Calculated properties

crystal	symmetry	method	result
La$_{2}$SnO	P4/nmm, No. 129	r2SCAN+rVV10	formation energy per atom -2.1 eV/atom
MgPd2As	Pnma	r²SCAN	ρ 7.78 g/cm^3; energy relative to the most stable decomposition products 15 meV atom⁻¹; cohesive energy 3.77 eV/atom; density of states at the Fermi energy 0.27 per eV per atom